{"formula": "Pt1 S2", "sg": "R-3m", "case": "hydrogen interstitial defect, at the chemical potential limit most favorable to the defect", "xc": "r²SCAN+rVV10 with HSE06 band edges", "formation energy (charge +1, Fermi level at VBM) [eV]": 0.39, "formation energy (charge 0, Fermi level at VBM) [eV]": 1.47, "formation energy (charge -1, Fermi level at VBM) [eV]": 2.89}